DFT results

At the revTPSS level, a Ga substitutional on Ge (Ga_{Ge}) (4-fold site) in SnGe4SiN8 [C2/m, monoclinic] (1 of 8 replaced) shows a calculated width of the largest electronic gap close to E_F of 1.501 eV and a calculated HOMO-LUMO gap of 0.000 eV.